DFT results

| crystal | space group | system | theory | remark | result |
|---|---|---|---|---|---|
| HgMg2Te3 | P3m1 | - | PET-OMat-S (machine-learned potential) | - | bulk modulus B 34 GPa |
| hexagonal AlMoCo6 | P-6m2 | - | DFT-PBEsol | - | magnetic moment 0.56 μB/atom |
| Sc2InAl3Mg3O12 | Cm | +0.5% biaxial strain in the (001) plane | DFT (r2SCAN) | doubtful | orientationally averaged effective hole mass (harmonic average) 2.383 m0 |
| hexagonal TaNbTiN3 | P-62c | - | DFT (LDA) | - | calculated energy band gap 0.00 eV |